1. a regular Si atom (as a self-trapping site) near the interface of SiO2 on Si(001) (model 2), 4.9 Å into the amorphous SiO2 from interface 2, at a site bonded to 4 O: HSE06 (remark: one site in one model; shallow levels aren't counted) stable charge across the gap of Si 0.00 e